First-principles data

RPBE ΔSCF on r2SCAN+rVV10 geometries run on bare NiAl(110) surface, surface Ni atom (bonded to 6 Al and 4 Ni, and to 2 C of the adsorbate; 0.1 Å above the adsorbate-free surface's top heavy atom) beside intact adsorbed C2H4, coverage 1.08 per nm² (remark: its lab check passed, but had no case like this) finished: nickel 2p3/2 electron binding energy below the Fermi level after calibration against a single experimental peak = 853.12 eV, EB(Ni 2p3/2) − EB(substrate Ni 2p3/2) = 0.25 eV